Q: What does SevenNet-l3i5 (machine-learned potential) give for Rh3Cu5 [Cmmm, orthorhombic]?
A: The average volume per atom is 13.0 A^3/atom.